Computed values

r2SCAN meta-GGA run on Gd3MgAlSi3O10N2 [I41/a] (remark: the magnetic order is undecided) finished: magnetic moment = 0.0 μB/atom
r2SCAN meta-GGA run on In₂Cu₂TeS₃ [C2, monoclinic] finished: magnetic moment = 0.0 μB/atom
r2SCAN meta-GGA run on TlLi₅O₄ [Pmmn, orthorhombic] finished: magnetic moment = 0.0 μB/atom
r2SCAN meta-GGA run on Ga₂BeAg₂O₅ [R3m, rhombohedral] finished: magnetic moment = 0.0 μB/atom
r²SCAN+rVV10 run on Sr₃KN₈ [P4/nmm, tetragonal] finished: magnetic moment = 0.0 μB/atom
r2SCAN meta-GGA run on Ga₃Ni₂Mn [P-3m1, trigonal] finished: magnetic moment = 0.0 μB/atom
r2SCAN meta-GGA run on PtRhSb [Pnma, orthorhombic] finished: magnetic moment = 0.0 μB/atom
DFT-LDA run on ScHf6Zr3N12 [P2/m] finished: magnetic moment = 0.0 μB/atom
r2SCAN meta-GGA run on Ga₂Cs₂TeSe₃ [P1, triclinic] finished: magnetic moment = 0.0 μB/atom
r2SCAN meta-GGA run on LaPd3Si2 [P6/mmm] finished: magnetic moment = 0.0 μB/atom
r2SCAN meta-GGA run on delta-Pd2Al3 [P-3m1] finished: magnetic moment = 0.0 μB/atom
r²SCAN+rVV10 run on NaSrCu2ScTiS6 [P21] finished: magnetic moment = 0.0 μB/atom
r2SCAN meta-GGA run on AlTiO3 [P-1] finished: magnetic moment = 0.0 μB/atom
r²SCAN+rVV10 run on Cs7Ga9S16 [P2] finished: magnetic moment = 0.0 μB/atom
r²SCAN+rVV10 run on V₃Te₄ [C2/m, monoclinic] (remark: the magnetic order is undecided) finished: magnetic moment = 0.0 μB/atom
r2SCAN meta-GGA run on RuCd₂Cl₆ [C2/m, monoclinic] finished: magnetic moment = 0.0 μB/atom